First-principles data

| compound | case | method | remark | thermodynamic transition level ε(+2/0) relative to the valence band maximum of amorphous InGaZn₄O₇ [eV] |
|---|---|---|---|---|
| an O vacancy near the interface of amorphous Al2O3 on amorphous InGaZn4O7 | 1.0 Å into the amorphous InGaZn4O7 from interface 1 | TASK | one site in one model; the glass itself may hold the carrier; a lower structure may be missing; the same calculation in HSE06 missed its lab check | 1.92 |
| oxygen vacancy (V_O) close to the interface between amorphous HfO₂ and amorphous InGaZn₄O₇ | a-InGaZn₄O₇ side, 4.0 Å from interface 1, local coordination 1 In + 3 Zn | HISS | one site in one model; the glass itself may hold the carrier; a nearby site is lower; a lower state of another sort isn't counted; not converged with the cell's size; a lower structure may be missing; the same calculation in HSE06 missed its lab check | 3.11 |